DFT results

compound  system  theory  remark  ¹⁷O quadrupolar coupling constant C_Q [MHz]
amorphous phase of InGaZnO4 (3 K/ps quench)  O atom (bonded to 2 In and 1 Zn; 3.36 Å from the defect) at an O vacancy holding one H (charge +1; as H on metal; the missing O was bonded to 1 In, 1 Ga and 2 Zn; nearest metals Zn at 1.8 Å, In at 2.2 Å, Zn at 2.3 Å, Zn at 3.0 Å and Ga at 3.1 Å)  HSE06 on r2SCAN geometries  such values missed their lab check; a learned potential made the glass  4.62